Simulation summary

We ran r2SCAN+rVV10 on CrP₂Se₆ [R3] and found that its cell volume per atom is 24.3 A^3/atom.
We ran PBEsol+DMFT at 600 K with a fixed double counting, paramagnetic on Sn₂Ga₂Co₃ [Immm] and found that its Eg (DMFT, paramagnetic) is 0.0 eV, its mass enhancement m*/m from DFT+DMFT is 1.56, its DMFT electronic specific heat coefficient per formula unit is 22.3 mJ/(mol K²), its maximum instantaneous local moment along a single axis (DMFT) is 1.37 μB and its DMFT long-time local moment along one axis in the paramagnetic state, maximum over sites is 0.29 μB.
We ran G0W0 from HSE06 on TiScO₃ [R3̄] and found that its minimum spin-conserving direct band gap (HSE06+G0W0) is 2.83 eV, its CBM exchange splitting (G0W0, HSE06 starting point) is 0.00 eV, its bandgap from single-shot GW on top of HSE06 is 2.77 eV and its VBM spin splitting (G0W0, HSE06 starting point) is 0.00 eV.
We ran DFT (r2SCAN) on Y2Pd12Ge7 [P-3] and found that its E_form is -0.69 eV/atom.